DFT results

aluminum nitride, lithium incorporated on the aluminum sublattice next to germanium incorporated on the aluminum sublattice, charge 0, spin 1/2, about Cs symmetry, nucleus: Al with 4 N at 1.89 to 1.90 Å, 2.82 Å from the atom with the most spin | PBEsol on HSE06 geometries | quadrupole coupling constant C$_{Q}$(²⁷Al): 1.91 MHz | net spin within the atom's Voronoi cell: -0.001 electrons
hydroxylated monoclinic ZrO2(-111), with 4.5 bridging OH per nm², surface Zr atom (bonded to 6 O; 1.8 Å below the adsorbate-free surface's top heavy atom) beside reacted Hf(NEt2)4 (turned into C16H41HfN4 (with H from the slab, on O)), coverage 0.56 per nm² | r²SCAN ΔSCF on r²SCAN+rVV10 geometries (remark: its lab check passed, but had no case like this; its calibration, in a metal, may not carry over; other products may be lower; less sure for a transition metal in a compound) | Zr 3d5/2 core ionization energy (relative to the vacuum level of the surface with no adsorbate, calibrated using one experimental peak): 186.16 eV